Calculations on substitutional carbon on the oxygen site with additional hydrogen in the vicinity of the amorphous Al2O3/bixbyite In2O3(001) interface (at a depth of 0.4 Å in amorphous Al2O3 from interface 1) with HSE06 hybrid DFT (remark: one site in one model; the passivant doesn't stay bonded at the defect; a nearby site is lower; a lower state of another sort isn't counted; includes a wider rearrangement of the stack; an unsure charge correction; its depth differs with its charge; this method missed its lab check) yield an ε(+7/+5) relative to the valence band maximum of bixbyite In2O3 of 1.40 eV.